First-principles data

compound, system, functional, result
C7H4NO4⁻ in water, "singlet, protonated at ring N; ligand, in any protonation state: dipicolinate", ωB97M-V/SMD//B3LYP-D4 with no outer waters, IAO charge on the most negative donor atom -0.73 e; intrinsic atomic orbital (IAO) charge of the most positive hydrogen 0.373 e
CO3²⁻(aq), "singlet; ligand, in any protonation state: carbonate", ωB97M-V/SMD//B3LYP-D4 with no outer waters, IAO charge on the most negative donor atom -0.93 e
aqueous C5H8NO2⁻, "singlet; ligand, in any protonation state: L-prolinate", ωB97M-V/SMD//B3LYP-D4 with no outer waters, IAO charge on the most negative donor atom -0.79 e; intrinsic atomic orbital (IAO) charge of the most positive hydrogen 0.290 e
C6H7O7⁻ in water, "singlet, protonated at alcohol O and carboxyl O ×2; ligand, in any protonation state: citrate", ωB97M-V/SMD//B3LYP-D4 with no outer waters, IAO charge on the most negative donor atom -0.74 e; intrinsic atomic orbital (IAO) charge of the most positive hydrogen 0.428 e
CHO2⁻ in water, "singlet; ligand, in any protonation state: formate", ωB97M-V/SMD//B3LYP-D4 with no outer waters, IAO charge on the most negative donor atom -0.79 e
aqueous species C4H6O5, "singlet, protonated at alcohol O and carboxyl O ×2; ligand, in any protonation state: L-malate", ωB97M-V/SMD//B3LYP-D4 with no outer waters, IAO charge on the most negative donor atom -0.63 e; intrinsic atomic orbital (IAO) charge of the most positive hydrogen 0.433 e
aqueous C3H12N2²⁺, "singlet, protonated at amine N ×2; ligand, in any protonation state: 1,3-diaminopropane", ωB97M-V/SMD//B3LYP-D4 with no outer waters, IAO charge on the most negative donor atom -0.45 e; intrinsic atomic orbital (IAO) charge of the most positive hydrogen 0.394 e